Computed values

B3LYP-D4/C-PCM with no outer waters gives aqueous [Ir(NH3)6]⁴⁺ (octahedral, doublet) a shortest bond length from Ir to ammonia of 2.089 Å and a longest bond length from Ir to ammonia of 2.097 Å.
B3LYP-D4/C-PCM with no outer waters predicts that the tetracation [Ir(NH3)2(H2O)4]⁴⁺ in an aqueous medium (octahedral, doublet) has a shortest bond length from Ir to ammonia of 2.046 Å, a longest bond length from Ir to ammonia of 2.059 Å, a min. Ir–water bond length of 1.968 angstrom and a longest Ir–O(aqua) distance of 2.090 angstrom.